DFT results

* Si-substituted Hf0.5Zr0.5O2 with the tetragonal P42/nmc structure and an Si cation fraction of 9.38%, cell and ions relaxed to zero stress, single Zr15Hf14Si3O64 SQS cell: DFT-LDA (remark: not checked against measurements; the tetragonal cell is distorted, and is tetragonal only on average; the cell is held, and may deform if free) mean optical dielectric constant 5.18
* P21/c Hf0.5Zr0.5O2 with 3.12% of the cations replaced by Ge and 3.12% by Ti, cell and ions relaxed to zero stress, single Hf15Zr15GeTiO64 SQS cell: DFT (PBEsol) (remark: not checked against measurements) mean optical dielectric constant 5.18
* tetragonal (P42/nmc) ZrO2 with C on 3.12% of the cation sites, stress-free, one quasi-random Zr31CO64 cell: DFT-LDA (remark: not checked against measurements; the cell is held, and may deform if free) mean optical dielectric constant 5.51
* polar orthorhombic ZrO2 whose cation sites are 6.25% Y and 3.12% Ce, with 1.56% of the O sites vacant to compensate, cell and ions relaxed to zero stress, single Zr29Y2CeO63 SQS cell: r2SCAN meta-GGA (remark: not checked against measurements) mean optical dielectric constant 5.01